Computed values

DD-PBE0 on HSE06 geometries run on 4H-CSi, titanium–vacancy complex (Ti(Si)–V(C)), 4H polytype, charge +1, spin 1/2, on the hexagonal site of C and the quasi-cubic site of Si, about Cs symmetry, nucleus: C with 4 Si at 1.87 to 1.93 Å, 2.87 Å from the atom with the most spin finished: ¹³C isotropic hyperfine parameter a_iso = 34.8 MHz, dipolar ¹³C hyperfine coupling constant T (A∥ = a_iso + 2T) = 6.26 MHz, ∫(ρ↑ − ρ↓) dV over the atom's Voronoi cell = 0.064 electrons
r2SCAN on HSE06 geometries run on diamond (C), vacancy–vacancy complex (V(C)–V(C)), charge 0, spin 1, about C2 symmetry, nucleus: C with 4 C at 1.54 to 1.57 Å, 3.86 Å from the atom with the most spin, mean of 2 alike (remark: the ground state is unsure; may be spin-contaminated; in a test radical the isotropic part was over 25% off the all-electron value) finished: ¹³C isotropic hyperfine parameter a_iso = 13.4 MHz, dipolar ¹³C hyperfine coupling constant T (A∥ = a_iso + 2T) = 1.93 MHz